Simulation summary

Crystal; Symmetry; System; measured; Theory; Remark; Result
Pt(001) surface; -; 3.9 Å film; Pt (Fm-3m): mean surface energy = 2.28 J/m² (solid at melting point); MACE-MPA-0 (machine-learned potential); -; surface formation energy 1.9 J m⁻²
Y3TlZnAs3P; R3m; -; -; PET-OMat-S (machine-learned potential); -; "polycrystalline shear modulus in the Voigt-Reuss-Hill approximation 9.22 GPa; E_VRH 25.50 GPa; frequency of the highest optical mode at Γ in the computed cell 278.6 cm-1; E_mix (ref. Y3TlZnP4 and Y3TlZnAs4, both P-43m) -1.107 meV/atom"
Al2AsSb; Cm; -; -; SevenNet-l3i5 (machine-learned potential); -; volume per atom 27 Å3/atom
BN; Fmm2; free-standing 2D crystal, 1 layer; BN (cubic, F-43m): electron affinity = -0.3 eV; rSCAN; -; electron affinity χ 0.9 eV
Sb2S3; R-3m; free-standing 2D crystal, 2 layers; -; PBE+D3(BJ); -; cleavage energy Ecl 0.4 J m⁻²
TiAsTe(100) surface; Immm; 7.1 Å film; -; LDA; doubtful: it includes the strain energy of another functional's geometry; surface formation energy 1.3 J m⁻²
RhCo2; P-3m1; -; -; SevenNet-0 (machine-learned potential); -; lowest ω_opt(Γ) (< 0 if imaginary) 87.39 cm-1
Pb2SnS2Te(11-20) surface; P3m1; 8.7 Å film; -; HSE03; -; electron affinity χ 3.4 eV
Bh-ordered CoPt; -; -; CoPt (P4/mmm): formation enthalpy = -26.8 kJ/mol (ordered); LDA; doubtful: it includes the strain energy of another functional's geometry; enthalpy of formation 0.0 eV per atom
LiAg2(0001) surface; P-3m1; 13.6 Å film; -; PBE+D3; -; density of states N(E) averaged over approximately EF ± 0.2 eV 0.290 states/eV per atom
M'-YTaO4; P2/c; (010) surface, 11.1 Å film; -; r2SCAN+D3(BJ); -; surface formation energy 1.0 J m⁻²
Ge2SiN4; I-42d; neutral Ge vacancy, 28-atom cell; -; LDA; -; "calculated largest energy gap near the Fermi level 1.729 eV; calculated highest occupied to lowest unoccupied eigenvalue gap 0.000 eV"
WRu; R-3m; (11-20) surface, 8.3 Å film; -; r2SCAN+SOC; -; density of states N(E) averaged over approximately EF ± 0.2 eV 0.862 states/eV per atom
NbTiO4; Cmmm; (100) surface, 13.2 Å film; -; GGA-PBE; -; E_vac − EF 4.9 eV
Ba2OI2; Ibam; P substituting for O, 1 in 10; -; HSEsol; -; "calculated highest occupied to lowest unoccupied eigenvalue gap 1.411 eV; net spin magnetisation per cell 1 Bohr magnetons; maximum atom-resolved spin moment 0.322 Bohr magnetons"
Zn4SSe2Te; P3m1; (11-20) surface, 10.2 Å film; -; GGA-PBE; -; "mean nearest-neighbour distance 2.421 Å; height difference between the highest and lowest nuclei in the film 9.133 Å; minimum atomic pair distance r_min 2.260 Å"